Computed values

Stillinger-Weber (force field) gives Zn2SeTe in #160 (-1% uniaxial strain along [0001]) a strain energy Es of 0.748 meV per atom and a uniaxial stress σ (positive in tension) of -0.946 GPa.

PBEsol gives Sn2PtY in #123 (remark: doubtful) a Fermi-surface average of vF of 6.448 10⁵ m/s.

PBEsol predicts that Al2PSb in #160 (-2.4% biaxial strain in the (11-20) plane) has a strain energy Es of 12.21 meV per atom and an average in-plane stress (tensile positive) of -3.300 GPa.

PBEsol predicts that Si2SnGeO8 in Cmm2 has a hole eff. mass (directional harmonic avg.) of 1.366 m0, a Voigt–Reuss–Hill shear modulus of 146.4 GPa, a Young's modulus E in the Hill approximation of 366.5 GPa, a Poisson's ratio from the Hill-averaged bulk and shear moduli of 0.252 and a longitudinal acoustic velocity (polycrystalline average) of 8.869 km/s.